Crystal  System  Method  Remark  Result
α-cristobalite SiO$_{2}$(101) surface with 4.9 single silanol groups per nm²  N atom (in C4H12N2Si; bonded to 2 C and Si; accepting an H bond from O) of the adsorbed product of the step O-SiH(NMe2)2* + H → O-Si(NMe2)2* + H2 (earlier: SiH(NMe2)3 binds at O-H and loses NMe2 as HNMe2), coverage = 0.61/nm2  HSE06 ΔSCF on r²SCAN+rVV10 geometries  its lab check passed, but had no case like this; the product may have lower forms  core-level N 1s binding energy (from the vacuum level of the adsorbate-free surface, calibrated to one measured line) 404.47 eV
(0001) surface of β-Si$_{3}$N$_{4}$ with NH$_{2}$ and NH coverages of 6.0 and 6.0 nm⁻²  N atom (in F4H3MoN2; bonded to 2 H and N; donating an H bond to F) of the adsorbed product of the step N-MoF5* + N2H4 → N-MoF4(NHNH2)* + HF (earlier: MoF6 binds at N-H and loses F as HF), coverage = 0.67/nm2  HSE06 ΔSCF on r²SCAN+rVV10 geometries  its lab check passed, but had no case like this; the product may have lower forms  core-level N 1s binding energy (from the vacuum level of the adsorbate-free surface, calibrated to one measured line) 403.60 eV; core-level N 1s binding-energy shift (relative to the substrate's own line) 3.17 eV